First-principles data

formula & symmetry & case & theory & remark & result \\
\hline
CF3COOH adsorbed on Si-CH3-terminated a-SiO2 (4.1 Si-CH3 nm⁻²) & - & coverage 0.69 per nm², intact & r2SCAN+rVV10 & one small patch, and a learned potential made the glass & net Bader charge of the adsorbate -0.06 e; VL shift upon adsorption 0.06 eV \\
a-TiO2 with chemisorbed Ru(CO)3(tmm·H) (OH: 4.1 nm⁻², bound through O, formed from Ru(tmm)(CO)3 + O-H*) & - & reaction Ru(CO)3(tmm·H)* + H2 → Ru(CO)2(tmm·H)(H2)* + CO, 1.46 nm² cell & rev-vdW-DF2//r2SCAN+rVV10 & not checked against measurements; one patch of a glass that a learned potential made & ΔE, separated reactants → adsorbed products 0.93 eV; net reaction energy with reactants and products at infinite separation 1.08 eV; ΔE_des (gaseous product) 0.15 eV \\
amorphous InGaZnO4 of low density (5.53 g/cm³) & - & Zn atom (bonded to 4 O; 3.37 Å from the defect) at interstitial H (charge +1; as a hydroxyl; nearest metals Zn at 2.5 Å, Zn at 2.5 Å, In at 2.8 Å, Zn at 3.4 Å and In at 3.5 Å) & r2SCAN meta-GGA & not checked against measurements; a learned potential made the glass; without the cell's charged background, about 0.2 eV higher per unit of positive charge; with the core hole its sign may differ & initial-state ΔBE(Zn 1s) vs. the Zn mean in the defect-free film 0.61 eV; change in the atom's initial-state Zn 1s binding energy on introducing the defect 0.09 eV \\
isolated W atom on a suspended pristine GaSe monolayer & - & - & RPBE on r2SCAN+rVV10 geometries & the same calculation in r2SCAN+rVV10 missed its lab check; the top is a crossing of two electronic states & relative energy of the permeation transition state (reference: isolated atom) -0.27 eV \\
elementary step cyclo[C(CCHO)CCHCHCH]* + O* -> cyclo[C(CCO)CCHCHCH]* + OH* on the Rh(211) surface & - & - & harmonic transition-state theory on RPBE//rev-vdW-DF2 & - & log10 of the forward reaction rate per site in s⁻¹ at unit coverages and 200 °C 0.3; log10 of the forward reaction rate per site in s⁻¹ at unit coverages and 300 °C 2.6; log10 of the forward reaction rate per site in s⁻¹ at unit coverages and 400 °C 4.2; log10 of the backward rate constant in site⁻¹ s⁻¹ at 300 °C and unit coverages -1.3 \\
amorphous ZrSiO4 & - & one He atom, at one cell's bottleneck, in a ring of 2 Zr, 3 Si and 5 O atoms, centred 1.96 Å from the nearest atom of the undisturbed glass, closest contact He to O 2.18 Å, at the transition state & r2SCAN+rVV10 & a learned potential made the glass & Bader effective charge of helium -0.03 e; largest single-atom displacement of the glass network 0.25 Å; energy cost of deforming the glass 0.15 eV \\
amorphous InGaO_x (In/Ga = 2/1) & - & O atom (bonded to 3 In and 1 Ga at 1.82 to 2.38 Å), defect-free, quenched sample 2 & LAK on r2SCAN geometries & such values missed their lab check; a learned potential made the glass; the sign means little, as η is near 1 & ¹⁷O quadrupole coupling C_Q (eQV_zz/h) 2.76 MHz \\
amorphous In-Ga-Zn-O (In:Ga:Zn = 5:1:6) & - & O atom (neighbours Zn at 1.91 Å (which has 4 O), Zn at 1.92 Å (3 O), In at 2.07 Å (5 O); 2.58 Å from the defect) at interstitial H (charge 0; as H on metal; nearest metals Zn at 1.7 Å, Zn at 1.8 Å, Ga at 2.9 Å, In at 3.0 Å and Zn at 3.1 Å) & LAK on r2SCAN geometries & a learned potential made the glass; the structure isn't a minimum in HSE06; this form is never the stable one in HSE06 & one-third of the trace of the ¹⁷O hyperfine tensor -19.5 MHz; smallest-magnitude principal component of the oxygen-17 hyperfine interaction -3.4 MHz; ¹⁷O hyperfine tensor eigenvalue of second-largest magnitude -3.5 MHz; largest-magnitude principal component of the oxygen-17 hyperfine interaction -51.8 MHz \\
SrTiO3 perovskite & - & (111) film at +3% biaxial strain, space group Cc & DD-PBE0 on r2SCAN+rVV10 geometries & not checked against measurements & computed band-gap energy 3.74 eV \\
alpha-Al2O3 & R-3c & C on O's site next to C on O's site, charge -1, C1 symmetry, local vibrational mode: the highest of 2 & RPBE at r2SCAN's lattice & its lab check passed, but had no case like this & harmonic vibrational wavenumber 981 1/cm \\
Fe(C6H5O7)(OH)(H2O)2⁻ (aq) & - & octahedral, sextet, ligand bound by 1 alcohol O and 2 carboxyl O, protonated at carboxyl O; ligand, in any protonation state: citrate & ωB97M-V/SMD//B3LYP-D4 with no outer waters & - & Wiberg bond order from Fe to the ligand's alcohol O 0.42; min. WBI, Fe–O(ligand carboxyl) 0.22; max WBI(Fe–O_carboxyl) 0.27; Fe–OH Wiberg bond index 0.54; lowest Fe–OH2 Wiberg bond index 0.16; maximum Fe–OH₂ Wiberg bond index 0.17 \\
an adlayer of NH3 on Hf/N-terminated HfN(100) & - & 1.03 nm² cell & RPBE//rev-vdW-DF2 & not checked against measurements; the program warned about an electronic state & average chemisorption or physisorption energy per adsorbate at 1.0 per nm², negative if bound -0.59 eV; average chemisorption or physisorption energy per adsorbate at 1.9 per nm², negative if bound -0.59 eV; average chemisorption or physisorption energy per adsorbate at 2.9 per nm², negative if bound -0.57 eV; average chemisorption or physisorption energy per adsorbate at 3.9 per nm², negative if bound -0.58 eV; average chemisorption or physisorption energy per adsorbate at 4.9 per nm², negative if bound -0.58 eV; average chemisorption or physisorption energy per adsorbate at 5.8 per nm², negative if bound -0.52 eV \\
polar o-Hf0.5Zr0.5O2 with 6.25% of the cations replaced by Ti & - & stress-free, one quasi-random Hf15Zr15Ti2O64 cell, uniform polarization reversal with the polar and spacer layers swapping roles & DFT (PBEsol) & not checked against measurements; another path to the same state is lower & switching barrier E_b 75.8 meV per formula unit \\
isolated Cu adatom at the A-type step (square microfacet) of Ru(0001) & - & - & transition-state theory on PBEsol & the same calculation in r2SCAN+rVV10 missed its lab check on barriers; only a scale, as the barrier is under 3 kT & terrace hopping rate per path at 250 °C 1.3e+11 s⁻¹; terrace hopping rate per path at 400 °C 2.4e+11 s⁻¹ \\
overall reaction Mo(PF3)6(g) + 18 H2O(g) → Mo(s) + 9 O2(g) + 6 PH3(g) + 18 HF(g) & - & - & ωB97M-V with measured sublimation enthalpies & this method missed its lab check & ΔH_rxn(298 K) 55.86 eV \\
the aqueous cleavage of the Si-Si bond of SiF3-SiH3 (a cluster model of silicon) by OH⁻ & - & 3 further explicit waters, etchant at 1 mol/L, associative path & ωB97M-V/SMD//B3LYP-D4 & this method missed its lab check; in ωB97M-V/SMD it lies below a neighboring minimum, so is no barrier from that side & TS2 free energy vs. free reactants (2 H transfers, 25 °C) 16.2 kJ mol⁻¹ \\